Computed values

CoGa(111) on a Tm(0001) substrate
functional: r²SCAN+rVV10
interfacial work of separation: 4.34 J/m2
shortest interatomic distance across the interface: 2.41 Å
contact potential difference V_CPD: 1.10 eV